First-principles data

low-cristobalite SiO₂(101) carrying 4.9 single silanol (≡Si–OH) sites per nm², etch step (*O)2SiF2 + HCOOH(g) → (*O)SiF2(OCHO) + *OH (HCOOH breaking the Si-O back bond; once the site has reacted with 1 HF), A_cell = 1.63 nm² / HSE06-D3(BJ)//r2SCAN+rVV10 with a ωB97M-V cluster correction (remark: r2SCAN+rVV10 missed its lab check on barriers; a higher saddle may lie on the way) / ΔE‡ relative to the adsorbed reactants: 0.81 eV / energy of the transition state with respect to the infinitely separated reactants: 0.17 eV / back-reaction barrier: 0.07 eV / overall energy barrier (largest rise from any state to a later one): 0.92 eV
otherwise H-saturated Si(001)(2×1), reaction Cl* + H* → HCl(g) (recombinative desorption) at the two atoms of one dimer (Si-Cl and Si-H), in-plane supercell area 2.36 nm² / HSE06-D3(BJ)//r2SCAN+rVV10 with a ωB97M-V cluster correction (remark: r2SCAN+rVV10 missed its lab check on barriers; no saddle was found) / activation barrier: 3.12 eV